transition-state theory on r2SCAN+rVV10 run on amorphous SiO2 of low density, one NH3 molecule, at one cell's bottleneck, centred 2.79 Å from the nearest atom of the undisturbed glass, closest contact H to O 2.28 Å (remark: not checked against measurements; the glass is a bond-switching model; may hold only below about 10^2 Pa; what the saddle joins is unconfirmed; the top is approximate, as no saddle converged; uncertain by an order of magnitude or more; a real film may be far more permeable) finished: log10 of the permeability in mol/(m s Pa) (that cell's, dilute gas, 25 °C) = -11.9
B2GP-PLYP-D3(BJ)//ωB97X-D3(BJ) run on gas-phase reaction e + SO2F2 → SO2F + F⁺ + 2e (remark: not checked against measurements) finished: thermochemical threshold energy at 0 K = 21.75 eV
DFT-PBEsol run on clean (0001) surface of ruthenium, band of the in-plane vibration of H bonded to three Ru (the higher in wavenumber of 2 such; one mode per cell) at the reacting site before the step NMe2* + H* → HNMe2 (earlier: HNMe2 dissociates at a bond to H), lateral cell size 1.0 nm² (remark: not checked against measurements) finished: infrared intensity (per cell, field normal to the surface) = 0.1 km/mol
RPBE//r2SCAN+rVV10 run on β-Si3N4(0001) with 6.0 NH2 and 6.0 NH per nm², reaction N-SiH2I* + H → N-SiHI* + H2 (hydrogen abstraction by a radical; following N-H* + SiH2I2 → N-SiH2I* + HI; the grafted Si is bonded to one NH of the surface), 1.50 nm² cell (remark: not checked against measurements; no other adsorption site was searched) finished: adsorption energy before reaction (negative if bound) = 0.11 eV
rev-vdW-DF2 run on Co(iPr-amd) adsorbed on Co/Si-terminated CoSi(100), iPr-amd: N,N'-diisopropylacetamidinate finished: longest C-N bond length within the adsorbate = 1.51 Å
RPBE ΔSCF on r2SCAN+rVV10 geometries run on clean (110) surface of molybdenum, surface Mo atom (bonded to 10 Mo, and to F of the adsorbate; level with the adsorbate-free surface's top heavy atom; one of 5 alike) beside the adsorbed product of the step WF6 → WF5* + F*, surface coverage 0.89 nm⁻² (remark: its lab check passed, but had no case like this; the product may have lower forms) finished: core-level Mo 3d5/2 binding energy (from the Fermi level, calibrated to one measured line) = 227.76 eV, core-level Mo 3d5/2 binding-energy shift (relative to the substrate's own line) = -0.13 eV
optB88-vdW//rev-vdW-DF2 run on atomic F adsorbed on Si-terminated tetragonal WSi2(112) (remark: the same calculation in rev-vdW-DF2 missed its lab check) finished: adsorption energy (negative if bound) = -5.63 eV, formation energy (against HF(g) and H2(g)) = -1.84 eV
rev-vdW-DF2 run on (100) face of bare copper, ordered monolayer of the thiol C10H5F17S (R-SH → RS* + ½ H2, R = 1H,1H,2H,2H-perfluorodecyl), 3.16 molecules/nm², 1 per cell (remark: this kind of calculation missed its lab check; without the metal adatoms that real thiolates bind; such changes were mostly too negative) finished: change in work function on coating = 0.17 eV
r2SCAN+rVV10 run on YF3 in its bulk form (space group Pnma), etch reaction YF3(s) + HI(g) → YF2I(g) + HF(g) finished: overall reaction energy per atom removed = 4.82 eV
a mean-field microkinetic model on rev-vdW-DF2 (worse than guessing on published processes) run on thermal ALD of RhAl on Al/Rh-terminated RhAl(110) from RhCp(CO)2, then Al(N(CH3)2)3, then H2, doses: 10 Pa for 2 s then 100 Pa for 10 s then 100 Pa for 10 s, with 5 s purges (remark: this model missed its lab check; the model has no sink for the precursor's carbon, so any that stays limits growth; growth, off the film's composition; the amount may depend on the film's assumed reach; the co-reactant alone keeps depositing its own metal) finished: net Al growth per cycle (400 °C) = 33 atoms/nm², net Rh growth per cycle (400 °C) = 10 atoms/nm²
rev-vdW-DF2 run on CHOH* → COH* + H* on N/Ti-terminated TiN(100) finished: C-H distance in the transition state (breaking bond) = 2.07 Å, magnitude of the transition state's imaginary frequency (rigid slab) = 337 cm-1, net Bader charge on the adsorbate in the transition state = -0.32 e, zero-point correction to the forward barrier = -0.16 eV
r2SCAN+rVV10 run on monolayer of GeSe isostructural with SnS, at -2% biaxial strain, uniform polarization reversal at fixed lattice, s is the path length over all atoms (remark: not checked against measurements; the gap closes away from the polar form, so it's sensitive to the k-mesh) finished: energy relative to the start at s = 0.14 Å = 27.5 meV per 4-atom cell, energy relative to the start at s = 0.36 Å = 239.9 meV per 4-atom cell, energy relative to the start at s = 0.55 Å = 341.2 meV per 4-atom cell, energy relative to the start at s = 0.76 Å = 253.9 meV per 4-atom cell, energy relative to the start at s = 0.98 Å = 221.2 meV per 4-atom cell
DFT-HSE06 run on ZnGaInO4 (space group P2/m, no. 10), N-Sn pair (N_O–Sn_Ga), Ga and Zn ordered in rows, charge +1, spin 1/2, on the O site with 2 Ga and 2 Zn at a mean 2.03 Å, about C1 symmetry, nucleus: Ga with 4 O at 1.86 to 2.23 Å and 1 N at 1.92 Å, 1.92 Å from the atom with the most spin (remark: the isotropic part lacks core polarization) finished: isotropic ⁶⁹Ga hyperfine coupling a = -101 MHz, axial ⁶⁹Ga hyperfine coupling b (A∥ = a + 2b) = -1.19 MHz
HSE06 on r2SCAN+rVV10 geometries run on calcium- and silicon-codoped wurtzite Al0.67Sc0.33N, with 4.17% and 4.17% of cation sites occupied, respectively, stress-free, single Al28Sc16Si2Ca2N48 special quasirandom structure, collective polarization reversal through the hexagonal-BN-like intermediate finished: calculated band gap (at the transition state) = 2.9 eV
BEEF-vdW + harmonic transition-state theory on rescaled rev-vdW-DF2 geometries and vibrations run on B diffusion toward the bulk at the Rh(111) surface, θ_B = 1.8 atoms/nm², lowest surface minimum → lowest subsurface minimum ≤ 2.15 Å deep (remark: not checked against measurements) finished: log10 of the rate constant in s⁻¹ (200 °C) = 1.3, log10 of the rate constant in s⁻¹ (300 °C) = 3.3, log10 of the rate constant in s⁻¹ (400 °C) = 4.8
PBEsol on r2SCAN+rVV10 geometries run on slab model of the monoclinic ZrO2 (110) surface (P21/c, free-standing, 8 cation layers), surface loading of 5 H2O for every 39 Å² of each face (remark: not checked against measurements) finished: energy relative to the bulk monoclinic (P21/c) phase and free H2O at 0 K = -283.1 meV per cation
r2SCAN+rVV10 run on polar orthorhombic HfO2 (space group Pca2_1) with 6.25% of the cations replaced by Lu and 6.25% by Nb, zero stress, one Hf28Lu2Nb2O64 special quasirandom structure (SQS) (remark: not checked against measurements) finished: mean optical permittivity = 4.82
harmonic transition-state theory on RPBE//rev-vdW-DF2 run on reaction Ir(EtCp)(chd)* → Ir(chd)* + (EtCp)* on Ir(111) precovered with 1.2 (EtCp) per nm², 1.61 nm² cell, chd: 1,3-cyclohexadiene (remark: any barrier to entering the layer is left out; DFT didn't follow the whole path; the saddle is mainly another motion than the bond's breaking; may be too fast, as any rise to the separated fragments isn't counted) finished: log10 of the reaction probability per collision from the gas (300 °C, if the layer doesn't block it) = -27.5
ωB97M-V//PBE0-D3(BJ) run on gas-phase reaction Te(SiMe3)2 + H2O → Te(SiMe3)(OH) + SiHMe3 (remark: not checked against measurements) finished: reaction enthalpy at 298 K = 138.4 kJ/mol, Gibbs energy of reaction at 298 K and 1 bar = 127 kJ/mol, Gibbs energy of reaction at 500 K and 1 bar = 119 kJ/mol, Gibbs energy of reaction at 700 K and 1 bar = 111 kJ/mol
DFT-r2SCAN run on zinc- and silicon-codoped wurtzite Al0.75Sc0.25N, with 2.08% and 2.08% of cation sites occupied, respectively, zero stress, one Al34Sc12SiZnN48 special quasirandom structure (SQS) (remark: the same calculation in HSE06 missed its lab check) finished: calculated band gap (counting any defect levels) = 3.7 eV
CCSD(T)//ωB97X-D3(BJ) run on gas-phase dissociation Al(OMe)2 → Al(OMe) + OCH3 (remark: not checked against measurements) finished: bond dissociation energy at 0 K = 2.74 eV
LC-ωPBE run on As_2O≡Ga• defect near the interface of Al2O3 on cation-ended In0.5Ga0.5As(001), 0.5 Å into the In0.5Ga0.5As from interface 2, the lower cation-terminated (001) face of In0.5Ga0.5As against Al2O3, total charge 0, reaction: among the atoms of Ga• + HF, a step that breaks In-As, In-F, Al-O and O-H and forms Ga-F, In-H and Al-F (remark: one path at one site in one model; the products have a lower arrangement; not checked against measurements) finished: energy of the final state relative to the neutral dangling bond alone and HF in the gas = -0.28 eV
HSE06 on r2SCAN geometries run on amorphous In-Ga oxide (In:Ga = 3:1), O atom (bonded to 4 In; 3.80 Å from the defect) at interstitial H (charge -1; as H on metal; nearest metals In at 1.8 Å, In at 2.2 Å, In at 2.5 Å, In at 3.0 Å and In at 3.1 Å) (remark: such values missed their lab check; a learned potential made the glass; usually not the lowest form at this charge) finished: quadrupole coupling C_Q of ¹⁷O = -2.06 MHz
rev-vdW-DF2 run on CH2NH adsorbed on Si-terminated t-MoSi2(112) (remark: this method missed its lab check on binding energies) finished: harmonic free energy of adsorption at 10 Pa (200 °C) = -0.43 eV, harmonic free energy of adsorption at 10 Pa (300 °C) = -0.16 eV, harmonic free energy of adsorption at 10 Pa (400 °C) = 0.10 eV